DFT results

Ti2NbN3 (Immm) | PBE | average DOS within approximately ±0.2 eV of the Fermi level 0.428 states/eV per atom
Li3Co4O4F3 (I4/mmm), -2% biaxial strain in the (001) plane | PBE | εzz (z normal to the (001) plane) 3.572 %
Li₅TiNAs₂ (P4/mmm, no. 123) | LDA | volume 13 Å3/atom
GaB₅N₃P₃ (P3m1, no. 156), at 4.5 GPa | LDA | average DOS within approximately ±0.4 eV of the Fermi level 0.103 states/eV per atom